[PBE0] InGaZnO4 (P2/m), N on O's site next to a vacancy of O, an ordered alloy (remark: the host may rearrange around N_O–v_O(+4); N_O–v_O(+4) may not be converged; the host may rearrange around N_O(+2)): Eb ((N_{O}–V_{O})⁴⁺ from N_{O}²⁺ + V_{O}²⁺, energy cost of separating the pair) = -0.29 eV
[r2SCAN] hP16-B₃W, (0001) surface plane, terminated by half a plane of W, with 3 B beneath: outward relaxation of surface W atoms relative to the slab center = -0.25 Å
[r2SCAN] D023-Ga₃Zr, dilute Sn impurity (remark: it replaces Ga; with a chemical potential of -0.16 eV for the replaced atom): heat of solution with respect to the pure elemental solute = 0.33 eV
[r2SCAN] BaCuP₃Si₂ (No. 11), (102̄) surface plane, BaCu-terminated, with Si₂P beneath: calculated surface bandgap Eg = 0.65 eV
[HSE06] wurtzite GaN (P63mc), Ca on Ga's site next to Ca on Ga's site (remark: the host may rearrange around Ca_Ga–Ca_Ga(+1)): metastable (+/0) thermodynamic transition level above the valence band edge = 0.57 eV, metastable donor ionization energy (+/0) = 2.63 eV
[r2SCAN with HSE06 band edges] CuP₃Si₂ (No. 9), arsenic substituting for silicon (As_{Si}), Wyckoff 4a (0.48, 0.08, 0.5), at the chemical potential limit that most favors the defect: defect formation energy ΔHD,q (q = +1, EF = EV) = 0.60 eV, defect formation energy ΔHD,q (q = 0, EF = EV) = 1.41 eV, defect formation energy ΔHD,q (q = -1, EF = EV) = 2.53 eV
[HSE06 on a learned potential's paths] M-type GdO₄Ta (No. 15), vacancy-mediated oxygen self-diffusion, ion charge: -2, path: the easiest: diffusion barrier = 0.66 eV
[r2SCAN] Y3SnC (Pm-3m), neutral C vacancy, C-rich: E_form = 2.33 eV
[DD-RSH-CAM] As₂Ba₃O₈ (No. 166), potassium substituting for barium (K_{Ba}), Wyck. 6c, x/a = 0, y/b = 0, z/c = 0.21 (remark: further charges may be stable): (+/0) thermodynamic transition level above the valence band edge = 1.46 eV, donor ionization energy (+/0) = 6.85 eV, acceptor ionization energy (0/-) = 2.21 eV, (0/-) thermodynamic transition level below the conduction band edge = 6.11 eV
[HSE06] Sc₃Se₆Y (No. 11), selenium vacancy (V_{Se}), Wyckoff 2e, x = 0.45, y = 0.25, z = 0.11 (remark: further charges may be stable): (2+/+) thermodynamic transition level above the valence band edge = 1.06 eV, (2+/+) thermodynamic transition level below the conduction band edge = 0.11 eV, (+/0) thermodynamic transition level above the valence band edge = 1.14 eV, donor ionization energy (+/0) = 0.03 eV
[r2SCAN with HSE06 band edges] Ti3GeO8 (C222), N on O's site, site 4g at 0 0.2 0, in the growth that favours it most (remark: further charges may be stable): formation energy with the Fermi level at midgap = 3.01 eV
[r2SCAN+U] AlO₄W (No. 65), (010) surface plane, O-terminated, with AlWO₂ beneath: site-projected magnetic moment of the outermost W atoms = 0.39 μB
[r2SCAN] CaO₆PdPt₂ (No. 65), (001) surface plane, terminated by half a plane of Pt₂O₂, with CaPdO₄ beneath, from the bulk band edges: E_vac − E_VBM = 6.11 eV
[r2SCAN with HSE06 band edges] Ba3HfF10 (Cmcm), interstitial F, in the growth that favours it most: formation energy with the Fermi level at midgap = -1.21 eV
[HSE06] AgAlCd₂S₄ (No. 121), silver vacancy (V_{Ag}) (remark: further charges may be stable): (+/-) thermodynamic transition level above the valence band edge = 0.25 eV, (+/-) thermodynamic transition level below the conduction band edge = 2.22 eV
[r2SCAN] O₇Sr₂V₂ (No. 2), (100) surface plane, O-terminated, with O and O beneath: specific surface energy = 0.43 J m-2
[r2SCAN] LaY₀.₂₅Pd₀.₇₅O₃ (No. 62), random substitutional alloy: mixing enthalpy ΔH_mix = 17.4 meV atom⁻¹, regular solution parameter Ω = 0.463 eV per shared site, net spin magnetic moment per atom = 0.05 μB/atom, density = 7.05 g/cm3, excess volume over the linear Vegard interpolation between end members = 0.5 %
[r2SCAN+rVV10] Cl₄Pa (No. 141), (101) surface plane, Cl-terminated, with Cl and 2 Cl beneath: specific surface energy = 0.24 J m-2
[r2SCAN] Cu₂MgSe₄Sn (No. 82), (110) surface plane, Se-terminated, with CuMg beneath: work function Φ = 5.41 eV
[r2SCAN+rVV10 with HSE06 band edges] CdHgS₂ (No. 33), cobalt substituting for cadmium (Co_{Cd}), Δμ at the growth limit of lowest defect ΔHf: defect formation energy ΔHD,q (q = +3, EF = EV) = 0.69 eV, defect formation energy ΔHD,q (q = +2, EF = EV) = 0.28 eV, defect formation energy ΔHD,q (q = +1, EF = EV) = 0.12 eV, defect formation energy ΔHD,q (q = 0, EF = EV) = 0.25 eV, defect formation energy ΔHD,q (q = -1, EF = EV) = 2.22 eV
[r2SCAN+U] Ca₂MnO₆V (No. 11), (121̄) surface plane, terminated by half a plane of O, with half a plane of O and O beneath, from the bulk band edges: electron affinity (EA) = 4.98 eV
[r2SCAN] HfPdGe (P21/m), (001) surface, ending in Pd over Ge and Hf: outward relaxation of surface Pd atoms relative to the slab center = -0.19 Å
[r2SCAN with HSE06 band edges] BiO₃Y (No. 161), oxygen vacancy (V_{O}), Δμ at the growth limit of lowest defect ΔHf (remark: further charges may be stable): defect formation energy ΔHD,q (q = +2, EF = EV) = -2.58 eV, defect formation energy ΔHD,q (q = +1, EF = EV) = 0.03 eV, defect formation energy ΔHD,q (q = 0, EF = EV) = 2.44 eV
[r2SCAN with HSE06 band edges] BaFGaO₄Sr₂ (No. 140), barium vacancy (V_{Ba}): ZPL (e⁻ capture at q = -1) = 4.31 eV, reorganisation energy λ for electron capture by a centre of charge -1 = 1.28 eV, average phonon energy for electron capture in charge state -1 = 51 meV, lower-bound Huang-Rhys factor for capture of an electron by the defect with charge -1 = 25.0, classical electron capture barrier ΔEb (initial charge -1) = 1.79 eV, luminescence band maximum for radiative capture of an electron by the defect with charge -1 = 3.03 eV
[r2SCAN] CdGe₂P₄Zn (No. 82), (100) surface plane, terminated by 2 P, with CdZnGe₂ beneath, from the bulk band edges: E_vac − E_VBM = 5.32 eV
[r2SCAN+rVV10] CaB₂O(OH)₆·2H₂O (No. 2): E_f = -1.69 eV atom⁻¹
[r2SCAN+rVV10] In4GeSb2Te (I-42m), neutral Te vacancy, Te-rich: E_form = 3.01 eV
[r2SCAN] LiNbF6 (R-3), (2-1-16) surface, ending in half a plane of F over F, 2 F, LiNb, half a plane of F and F: occupied surface-state energy referenced to the valence band top = 0.37 eV, tensile surface stress τ averaged over in-plane directions = 0.1 N/m
[r2SCAN with HSE06 band edges] F₆PdZn (No. 148), chlorine substituting for fluorine (Cl_{F}): ZPL (e⁻ capture at q = +1) = 2.62 eV, reorganisation energy λ for electron capture by a centre of charge +1 = 0.39 eV, average phonon energy for electron capture in charge state +1 = 41 meV, lower-bound Huang-Rhys factor for capture of an electron by the defect with charge +1 = 9.4, classical electron capture barrier ΔEb (initial charge +1) = 3.25 eV, luminescence band maximum for radiative capture of an electron by the defect with charge +1 = 2.24 eV
[r2SCAN+rVV10 with HSE06 band edges] Cd₂Se₃Zn (No. 44), antisite cadmium on the zinc sublattice (Cd_{Zn}), Δμ at the growth limit of lowest defect ΔHf: formation energy with the Fermi level at midgap = 0.02 eV
[r2SCAN] Be₂₂W (No. 227), (110) surface plane, terminated by half a plane of Be, with 2 Be and 2 Be beneath: work function Φ = 4.68 eV
[HSE06] BaGe₂O₅ (No. 64), (001) surface plane, Ba-terminated, with 2 O beneath, from the bulk band edges: E_vac − E_VBM = 5.81 eV